Computed values

When CoPtSi (Pnma, No. 62) is calculated with DFT-r2SCAN, the largest atomic moment is 1.54 μB, the magnetisation is 0.00 T, the size of the spin polarisation at Fermi level is 0.00 % and the lead of parallel spins over the best other order is -17 meV per magnetic atom.
We ran DFT-HSE06 on Cu₂S₂SeSi (Imm2, No. 44) and found that its calculated least direct gap is 1.34 eV.
When VAl3C3 (P63/mmc) is calculated with DFT-r2SCAN, the calculated band gap is 0.00 eV.
When CoGe₄Mn₉ (I222, No. 23) is calculated with DFT-r2SCAN, the density is 7.19 g/cm³, the energy above competing phases is 34 meV/atom, the cohesive energy is 3.69 eV/atom and the states at Fermi level is 0.60 per eV per atom.